DFT results

BaCu2P2 in P4/nmm, +3% isotropic strain within the (001) plane / r2SCAN (remark: doubtful) / energy relative to the unstrained cell 14.02 meV/atom
InGa4P4Sb in Imm2, -2% biaxial strain in the (001) plane / PBEsol / energy relative to the unstrained cell 7.024 meV/atom / mean in-plane stress, positive in tension -2.464 GPa
C12H12Br4CuN2 in P-1, -0.8% isotropic strain within the (100) plane / rVV10 / energy relative to the unstrained cell 0.209 meV/atom / mean in-plane stress, positive in tension -0.206 GPa
MnCo5Tl6 in Cmmm, (001) plane strained biaxially by +2%, remaining dimensions unchanged / r2SCAN (remark: doubtful) / energy relative to the unstrained cell 6.712 meV/atom / mean in-plane stress, positive in tension 2.543 GPa
Hf4ZrTiS2Se10 in P1, +1% biaxial strain in the (001) plane / r²SCAN+D3(BJ) / energy relative to the unstrained cell 1.190 meV/atom / mean in-plane stress, positive in tension 0.846 GPa
CoNi5O8 in F-43m, -1% isotropic strain within the (111) plane / CHGNet 0.3.0 (machine-learned potential) / energy relative to the unstrained cell 1.027 meV/atom / mean in-plane stress, positive in tension -1.645 GPa
Sc3TiSn2N2 in P3m1, +0.8% biaxial strain in the (0001) plane / SevenNet-l3i5 (machine-learned potential) / energy relative to the unstrained cell 1.448 meV/atom / mean in-plane stress, positive in tension 1.727 GPa
Cd5Be3S7Te in Cm, ε = -3% along [010], all other strain components zero / MACE-MPA-0 (machine-learned potential) / energy relative to the unstrained cell 4.929 meV/atom / uniaxial stress, positive in tension -2.429 GPa
tetragonal SrTiO3, -0.75% isotropic strain within the (110) plane / SevenNet-l3i5+D3(BJ) (machine-learned potential) / energy relative to the unstrained cell 1.515 meV/atom / mean in-plane stress, positive in tension -2.735 GPa
Ti3AuIn2 in P4/mmm, -3% isotropic strain within the (001) plane / PET-OMat-S (machine-learned potential) / energy relative to the unstrained cell 17.61 meV/atom / mean in-plane stress, positive in tension -5.268 GPa
HRhS2 in Pmn21, (010) plane strained biaxially by +1.6%, remaining dimensions unchanged / LDA / energy relative to the unstrained cell 4.619 meV/atom / mean in-plane stress, positive in tension 3.430 GPa
ZrPt2S6 in C2/m, uniaxially strained by -1.5% along [010] / rev-vdW-DF2 / energy relative to the unstrained cell 2.220 meV/atom / uniaxial stress, positive in tension -2.335 GPa
ordered Hf0.5Zr0.5O2 in P-4m2, -1.2% isotropic strain within the (001) plane / r2SCAN / energy relative to the unstrained cell 6.742 meV/atom / mean in-plane stress, positive in tension -7.560 GPa
HfZr5C6 in C2/m, +1.5% biaxial strain in the (100) plane / PET-OMAD-S (machine-learned potential) / energy relative to the unstrained cell 7.205 meV/atom / mean in-plane stress, positive in tension 6.362 GPa
V4Co5Sb5 in I-4, +2% biaxial strain in the (100) plane / PBEsol / energy relative to the unstrained cell 10.47 meV/atom / mean in-plane stress, positive in tension 5.016 GPa
PdS2 in Pnnm, +1.2% biaxial strain in the (100) plane / SevenNet-l3i5 (machine-learned potential) / energy relative to the unstrained cell 2.120 meV/atom / mean in-plane stress, positive in tension 1.550 GPa
TaAs in I41md, uniaxially strained by -1% along [100] / r2SCAN / energy relative to the unstrained cell 1.047 meV/atom / uniaxial stress, positive in tension -1.901 GPa
C14 Laves phase TaCo2, +0.5% isotropic strain within the (0001) plane / EAM (force field) / energy relative to the unstrained cell 0.636 meV/atom / mean in-plane stress, positive in tension 1.490 GPa
K2BaMnV2O8 in P-3m1, -2% isotropic strain within the (11-20) plane / MACE-MPA-0 (machine-learned potential) / energy relative to the unstrained cell 4.598 meV/atom / mean in-plane stress, positive in tension -2.468 GPa
ordered Sn0.25Ge0.75O2 in C2/m, uniaxially strained by +1% along [100] / PET-OMAD-S+D3(BJ) (machine-learned potential) / energy relative to the unstrained cell 0.490 meV/atom / uniaxial stress, positive in tension 1.581 GPa
IrSiP in Pmn21, +0.75% isotropic strain within the (010) plane / PBEsol / energy relative to the unstrained cell 1.779 meV/atom / mean in-plane stress, positive in tension 2.489 GPa
Ca2CrO4 in I4/mmm, [110], [001] shear strain component = +3% / SevenNet-l3i5 (machine-learned potential) / energy relative to the unstrained cell 2.074 meV/atom / shear stress 1.827 GPa
La2Y3LuO9 in P3m1, +1.6% isotropic strain within the (10-10) plane / PBEsol / energy relative to the unstrained cell 2.088 meV/atom / mean in-plane stress, positive in tension 1.640 GPa
BiTlF6 in Fm-3m, uniaxially strained by +2.4% along [001] / PET-OMat-S (machine-learned potential) / energy relative to the unstrained cell 5.976 meV/atom / uniaxial stress, positive in tension 3.461 GPa